We ran PBEsol on LaYV₂O₈ in #119 (remark: doubtful) and found that its harmonic mean of the directional hole effective masses is 1.510 m₀. When GaAl₃P₂Sb₂ in #115 (under uniaxial strain of +2% in the [001] direction, other dimensions fixed) is calculated with HSE06, the calculated min. direct gap is 1.508 eV. When BaMgAsF in #129 is calculated with PET-MAD-S 1.6+D3(BJ) (machine-learned potential), the formation energy from the elements is -2.37 eV per atom. We ran PBEsol on Ni3Al in Fm-3m (remark: without LO-TO splitting) and found that its maximum zone-center phonon frequency (no LO-TO splitting) is 333 1/cm.